DFT results

[r2SCAN] IGZO in P2/m, pair made of Al on the Ga site and an O interstitial (Al_{Ga}–O_{i}), ordered cation distribution, stable (not metastable) configuration for each charge state (remark: the supercell may bias an open shell's anisotropy; not checked against measurements): change in formation energy per unit tensile biaxial strain in the (001) plane for charge state +1 with the Fermi level at the valence band maximum = 84 meV/%, slope of defect formation energy vs. tensile strain, uniaxial stress along [100], charge +1, Fermi level at the valence band edge = 3 meV/%
[HSE06] bixbyite indium oxide in Ia-3, pair made of N on the O site and an In vacancy (NO–VIn), ground-state configuration in each charge state (remark: the supercell may bias an open shell's anisotropy; not checked against measurements): lower bound over defect orientations of the formation energy change per unit tensile biaxial strain in the (001) plane, defect charge 0 = -81 meV/%, max. slope of formation energy vs. (001) biaxial tensile strain across orientational variants of the defect, charge 0 = 11 meV/%, strain sensitivity of the defect formation energy under [110] uniaxial tensile stress, signed minimum over orientations (q = 0) = -50 meV/%, rate of change of the formation energy with uniaxial-stress tensile strain along [110], q = 0, highest value over orientations = 57 meV/%
[DD-r2SCAN] beta-Si3N4 in P63/m, interstitial C, in its lowest form at each charge (remark: the supercell may bias an open shell's anisotropy; not checked against measurements): slope of the defect formation energy versus biaxial strain in the (001) plane (tensile positive) for charge state 0 = -134 meV/%, strain sensitivity of the defect formation energy under [100] uniaxial tensile stress, signed minimum over orientations (q = 0) = -98 meV/%, rate of change of the formation energy with uniaxial-stress tensile strain along [100], q = 0, highest value over orientations = 23 meV/%
[r2SCAN] hafnon (hafnium silicate), Mn on the Hf site (MnHf), ground-state configuration in each charge state (remark: the supercell may bias an open shell's anisotropy; not checked against measurements): slope of the defect formation energy versus biaxial strain in the (001) plane (tensile positive) for charge state 0 = 233 meV/%, strain sensitivity of the defect formation energy under [100] uniaxial tensile stress, signed minimum over orientations (q = 0) = 103 meV/%, rate of change of the formation energy with uniaxial-stress tensile strain along [100], q = 0, highest value over orientations = 118 meV/%
[HSE06] A-type lanthanum oxide, pair made of a H interstitial defect and an O interstitial (H_{i}–O_{i}), ground-state configuration in each charge state (remark: the same atoms are lower as another defect; the pair may not be bound; the supercell may bias an open shell's anisotropy; not checked against measurements): change in formation energy per unit tensile biaxial strain in the (001) plane for charge state +2 with the Fermi level at the valence band maximum = -156 meV/%, minimum ∂E_form/∂ε over orientations, uniaxial tension along [100] with lateral relaxation, charge state +2, Fermi level at Ev = -44 meV/%, max. dE_f/dε over orientations (uniaxial stress ∥ [100], tensile ε > 0, q = +2, EF = E_VBM) = -8 meV/%
[HSE06] HZO in Pc, S on the O site (SO), ordered alloy, ground-state structure in each charge state (remark: the supercell may bias an open shell's anisotropy; not checked against measurements): change in formation energy per unit tensile biaxial strain in the (001) plane for charge state -1 with the Fermi level at the valence band maximum = -225 meV/%, slope of defect formation energy vs. tensile strain, uniaxial stress along [100], charge -1, Fermi level at the valence band edge = -44 meV/%
[HSE06] cubic calcium fluoride, Ca vacancy (VCa), ground-state configuration in each charge state (remark: the supercell may bias an open shell's anisotropy; not checked against measurements): minimum dE_f/dε over defect orientations for biaxial tensile strain in the (001) plane, q = -1, EF at the VBM = -134 meV/%, maximum dE_f/dε over defect orientations for biaxial tensile strain in the (001) plane, q = -1, EF at the VBM = -67 meV/%, minimum ∂E_form/∂ε over orientations, uniaxial tension along [110] with lateral relaxation, charge state -1, Fermi level at Ev = -38 meV/%, max. dE_f/dε over orientations (uniaxial stress ∥ [110], tensile ε > 0, q = -1, EF = E_VBM) = -15 meV/%
[HSE06] disilicon dinitride oxide in Cmc2_1, Mn on the Si site (MnSi), ground-state configuration in each charge state (remark: the supercell may bias an open shell's anisotropy; not checked against measurements): change in formation energy per unit tensile biaxial strain in the (001) plane for charge state -1 with the Fermi level at the valence band maximum = -185 meV/%, slope of defect formation energy vs. tensile strain, uniaxial stress along [100], charge -1, Fermi level at the valence band edge = -83 meV/%
[HSE06] MgO in Fm-3m, Fe on Mg's site, in its lowest form at each charge (remark: the supercell may bias an open shell's anisotropy; not checked against measurements): lower bound over defect orientations of the formation energy change per unit tensile biaxial strain in the (001) plane, defect charge 0 = -50 meV/%, max. slope of formation energy vs. (001) biaxial tensile strain across orientational variants of the defect, charge 0 = -16 meV/%, strain sensitivity of the defect formation energy under [110] uniaxial tensile stress, signed minimum over orientations (q = 0) = -24 meV/%, rate of change of the formation energy with uniaxial-stress tensile strain along [110], q = 0, highest value over orientations = -8 meV/%
[DD-r2SCAN] zirconium silicate in I4_1/amd, Si vacancy (VSi), ground-state configuration in each charge state (remark: a doubtful state; the supercell may bias an open shell's anisotropy; not checked against measurements): change in formation energy per unit tensile biaxial strain in the (001) plane for charge state -1 with the Fermi level at the valence band maximum = -113 meV/%, minimum ∂E_form/∂ε over orientations, uniaxial tension along [100] with lateral relaxation, charge state -1, Fermi level at Ev = -62 meV/%, max. dE_f/dε over orientations (uniaxial stress ∥ [100], tensile ε > 0, q = -1, EF = E_VBM) = -45 meV/%
[DD-r2SCAN] monoclinic hafnium oxide in P2_1/c, pair made of F on the O site and an O vacancy (FO–VO), ground-state configuration in each charge state (remark: the supercell may bias an open shell's anisotropy; not checked against measurements): slope of the defect formation energy versus biaxial strain in the (001) plane (tensile positive) for charge state 0 = -15 meV/%, formation energy change per unit tensile strain under [100] uniaxial stress, defect charge 0 = -2 meV/%
[HSE06] alpha-quartz silica in P3_221, pair made of P on the Si site and an O vacancy (PSi–VO), ground-state configuration in each charge state (remark: the supercell may bias an open shell's anisotropy; not checked against measurements): slope of the defect formation energy versus biaxial strain in the (001) plane (tensile positive) for charge state 0 = 56 meV/%, strain sensitivity of the defect formation energy under [100] uniaxial tensile stress, signed minimum over orientations (q = 0) = 14 meV/%, rate of change of the formation energy with uniaxial-stress tensile strain along [100], q = 0, highest value over orientations = 40 meV/%
[DD-r2SCAN] alpha-alumina, O vacancy (VO), ground-state configuration in each charge state (remark: the supercell may bias an open shell's anisotropy; not checked against measurements): change in formation energy per unit tensile biaxial strain in the (001) plane for charge state +1 with the Fermi level at the valence band maximum = 63 meV/%, minimum ∂E_form/∂ε over orientations, uniaxial tension along [100] with lateral relaxation, charge state +1, Fermi level at Ev = 9 meV/%, max. dE_f/dε over orientations (uniaxial stress ∥ [100], tensile ε > 0, q = +1, EF = E_VBM) = 29 meV/%
[DD-r2SCAN] cubic scandium oxide, O vacancy (VO), ground-state configuration in each charge state (remark: the supercell may bias an open shell's anisotropy; not checked against measurements): minimum dE_f/dε over defect orientations for biaxial tensile strain in the (001) plane, q = +1, EF at the VBM = -10 meV/%, maximum dE_f/dε over defect orientations for biaxial tensile strain in the (001) plane, q = +1, EF at the VBM = -6 meV/%, minimum ∂E_form/∂ε over orientations, uniaxial tension along [110] with lateral relaxation, charge state +1, Fermi level at Ev = -21 meV/%, max. dE_f/dε over orientations (uniaxial stress ∥ [110], tensile ε > 0, q = +1, EF = E_VBM) = 13 meV/%
[DD-r2SCAN] monoclinic gallium oxide, Ag on the Ga site (AgGa), ground-state configuration in each charge state (remark: the supercell may bias an open shell's anisotropy; not checked against measurements): change in formation energy per unit tensile biaxial strain in the (001) plane for charge state +1 with the Fermi level at the valence band maximum = -63 meV/%, slope of defect formation energy vs. tensile strain, uniaxial stress along [100], charge +1, Fermi level at the valence band edge = 17 meV/%
[HSE06] rutile tin dioxide, N on the O site (NO), ground-state configuration in each charge state (remark: the supercell may bias an open shell's anisotropy; not checked against measurements): slope of the defect formation energy versus biaxial strain in the (001) plane (tensile positive) for charge state 0 = -47 meV/%, formation energy change per unit tensile strain under [100] uniaxial stress, defect charge 0 = -10 meV/%
[HSE06] anatase titanium dioxide in I4_1/amd, Ti vacancy (VTi), ground-state configuration in each charge state (remark: not checked against measurements): change in formation energy per unit tensile biaxial strain in the (001) plane for charge state -4 with the Fermi level at the valence band maximum = -394 meV/%, slope of defect formation energy vs. tensile strain, uniaxial stress along [100], charge -4, Fermi level at the valence band edge = -157 meV/%
[HSE06] alpha-quartz germanium dioxide, Al on the Ge site (AlGe), ground-state configuration in each charge state (remark: the supercell may bias an open shell's anisotropy; not checked against measurements): slope of the defect formation energy versus biaxial strain in the (001) plane (tensile positive) for charge state 0 = -20 meV/%, strain sensitivity of the defect formation energy under [100] uniaxial tensile stress, signed minimum over orientations (q = 0) = -15 meV/%, rate of change of the formation energy with uniaxial-stress tensile strain along [100], q = 0, highest value over orientations = 2 meV/%
[HSE06] wurtzite ZnO in P63mc, Li on Zn's site, in its lowest form at each charge (remark: unreliable, as a carrier is only weakly bound; not checked against measurements): slope of the defect formation energy versus biaxial strain in the (001) plane (tensile positive) for charge state 0 = 47 meV/%, strain sensitivity of the defect formation energy under [100] uniaxial tensile stress, signed minimum over orientations (q = 0) = -4 meV/%, rate of change of the formation energy with uniaxial-stress tensile strain along [100], q = 0, highest value over orientations = 22 meV/%